{"formula": "the gas-phase reaction Zn(guan)2 → Zn(guan) + guan", "case": "guan: N,N'-diisopropyl-2-dimethylamidoguanidinato", "xc": "a collision-limit estimate on ωB97M-V//PBE0-D3(BJ)", "remark": "not checked against measurements", "log10 of an upper bound on the high-pressure rate constant in s⁻¹ (200 °C)": -20.5, "log10 of an upper bound on the high-pressure rate constant in s⁻¹ (300 °C)": -13.1, "log10 of an upper bound on the high-pressure rate constant in s⁻¹ (400 °C)": -7.9}